With GGA-PBE, we obtain for ScAlIn2N4 (space group P2/m, #10) (1/1 superlattice) a mean bond length at the Sc site for 6-fold coordination of 2.231 Å and a mean bond length at the Al site for 6-fold coordination of 2.157 Å.